AlTi₅ (P6̄m2), under an applied pressure of 10 GPa
functional: optB88-vdW
cell volume per atom: 15.7 Å³ per atom

Ba₂BiNbO₆ (C2/m), uniaxially strained by +1.6% along [001]
functional: G0W0+BSE
n(589 nm) with excitonic effects: 2.597